{"compound": "GaN", "space_group": "P63mc", "system": "ordered alloy with Al on 1 of 8 Ga sites, wurtzite structure, neutral Ga7AlN8 cell of symmetry P3m1, in shear on (10-10) along [-12-10], other stresses relaxed", "method": "DFT-r2SCAN", "d(Ga–N) of the most stretched bond at shear strain γ = 0% [Å]": 1.955, "d(Ga–N) of the most stretched bond at shear strain γ = 1.4% [Å]": 1.958, "d(Ga–N) of the most stretched bond at shear strain γ = 3.5% [Å]": 1.963, "d(Ga–N) of the most stretched bond at shear strain γ = 7% [Å]": 1.972, "d(Ga–N) of the most stretched bond at shear strain γ = 10.5% [Å]": 1.981, "d(Ga–N) of the most stretched bond at shear strain γ = 14% [Å]": 1.990}